{"formula": "LaPd2", "sg": "Pnma", "xc": "r²SCAN", "bulk modulus B [GPa]": 93}
{"formula": "TaNiYCaO6", "sg": "P21", "xc": "r²SCAN+U", "bulk modulus B [GPa]": 172}
{"formula": "Au2ZrHf", "sg": "P4mm", "xc": "r²SCAN", "bulk modulus B [GPa]": 145}
{"formula": "TaAlSrBaO6", "sg": "F-43m", "xc": "r²SCAN", "bulk modulus B [GPa]": 183}
{"formula": "Ir2Co", "sg": "P-3m1", "xc": "r²SCAN", "bulk modulus B [GPa]": 312}
{"formula": "Al3Ti", "sg": "I4/mmm", "xc": "r²SCAN", "bulk modulus B [GPa]": 116, "experiment": "Al3Ti (tI8, I4/mmm): bulk modulus 105.6 GPa (polycrystal, average of single-crystal constants)"}
{"formula": "AlMg2O2N", "sg": "I4/mmm", "xc": "r²SCAN", "bulk modulus B [GPa]": 197}
{"formula": "Mo8Ta3N18", "sg": "Amm2", "xc": "r²SCAN", "bulk modulus B [GPa]": 269}